First-principles data

Compound & Space group & Case & Method & Remark & Result \\
\hline
alpha-Al2O3 & R-3c & Si on Al's site next to interstitial H & HSE & Si_Al–H_i(-2) has rearranged away from the named sites & binding energy (positive if they attract) (Si_Al(-1) + H_i(-1) → Si_Al–H_i(-2)) 1.54 eV \\
Bi$_{4}$V$_{2}$O$_{11}$ & Cm & v$_{O}$, site 2a at 0.92 0 0.75 & r2SCAN with HSE06 band edges & further charges may be stable; The perfect crystal gains by a distortion that a defect or a carrier set off in another calculation, so it is probably unstable at 0 K, and these numbers are for the undistorted form & zero phonon line (hole capture at charge +1) 2.14 eV; relaxation energy (hole capture at charge +1) 0.71 eV; mean phonon energy (hole capture at charge +1) 82 meV; classical barrier to nonradiative capture (hole capture at charge +1) 0.73 eV; emission peak if radiative (hole capture at charge +1) 1.43 eV; emission width at 300 K (hole capture at charge +1) 0.59 eV \\
Cr3Al4 & I4/mmm & (101) surface, ending in half a plane of Cr over Al and Cr & r²SCAN & - & outer atoms move out from slab middle (Cr) 0.19 Å \\
Ta$_{2}$FePtSn$_{2}$ & I$\bar{4}$2d & V$_{Sn}$ & r2SCAN with HSE06 band edges & - & unpaired electrons (charge 0) 2; unpaired electrons (charge -1) 3; unpaired electrons (charge -3) 1; unpaired electrons (charge -4) 0.00 \\